Simulation summary

r2SCAN+rVV10 predicts that tetragonal Na₅O₂Cl (space group I4/mcm) has a calculated energy gap of 0.93 eV.
r2SCAN+rVV10 gives Li3PCl6 (space group R3) a magnetization M of 0.00 μB per atom.